ScZrMo4 (F-43m), at 10 GPa; PBEsol; mean atomic volume: 16.9 Å³/atom
trigonal Ga2InPAs2 (#156); HSE06; calculated band gap: 0.63 eV
rhombohedral MnSbS3 (#148), ε_biax = -2.4% in the (0001) plane; r²SCAN+rVV10; average electron effective mass: 0.98 m₀
ilmenite-type ZnSiO3 (R-3); HSE06@PBE; calculated Eg^dir: 6.063 eV
Pd3Ni4 (R3m), spins alternating (11-20) planes; LDA; total magnetic moment per atom: 0.00 Bohr magnetons per atom
tetragonal iron distannide (#123); MACE-MPA-0 (machine-learned potential); softest optical mode frequency at q = 0 (negative if unstable): 73.10 cm^-1
MnFe2 (C2/m); PBEsol (remark: doubtful); minimum distance from Mn to its nearest neighbors: 2.430 Å; longest Mn–X distance (X = first-shell neighbor): 2.457 Å
WSSe (P-3m1), -1.2% uniaxial strain along [1-100]; PET-MAD-S 1.6+D3(BJ) (machine-learned potential); softest optical mode frequency at q = 0 (negative if unstable): 17.50 cm^-1